First-principles data

r2SCAN+rVV10 gives one Kr atom in MgAl₂O₄ in non-crystalline form (at one cell's bottleneck, in a ring of 5 Al, 1 Mg and 6 O atoms, centred 1.3 Å from the nearest atom of the undisturbed glass, closest contact Kr to O 2.50 Å, at the transition state) (remark: a learned potential made the glass; bonds of the glass change; a lower path may be missing) a highest harmonic vibrational wavenumber of the guest in the rigid glass of 230 cm-1 and a 2nd highest harmonic frequency of the guest (host atoms fixed) of 140 cm-1. binary-encounter-Bethe (BEB) theory on G0W0 levels//ωB97X-D3(BJ) gives gaseous SnH3(iPr) (name: trihydrido(isopropyl)tin) (remark: not checked against measurements) an electron energy E_max at peak ionization cross section of 65 eV.